We ran r2SCAN, against HSE06's band edges on the P(S) defect in tetragonal Cd5OS4 [#119] and found that its classical capture barrier is 0.42 eV and its acceptor PL peak energy is 0.71 eV.

We ran r2SCAN, against HSE06's band edges on the C(N) defect in monoclinic ordered Sc0.25Al0.75N [#8] and found that its classical capture barrier is 1.36 eV and its acceptor PL peak energy is 1.91 eV.